First-principles data

RhIrMoCo (Pmmm, #47) was studied in PET-OMat-S (machine-learned potential), where its lowest zone-centre optic mode frequency (negative when imaginary) equals 97.49 1/cm.
RhCu11 (C2/m) was studied in r²SCAN+rVV10, where its density of states N(E) averaged over approximately EF ± 0.4 eV equals 0.370 states/eV per atom.